LaScS3 (space group Pnma)
functional: r²SCAN+rVV10
density: 4.11 g/cm³
energy above competing phases: -25 meV/atom
cohesive energy: 5.95 eV/atom

Li4Co5O10 (space group R-3m)
functional: r2SCAN meta-GGA
density: 5.11 g/cm³
energy above competing phases: 30 meV/atom
cohesive energy: 4.71 eV/atom
states at Fermi level: 0.14 per eV per atom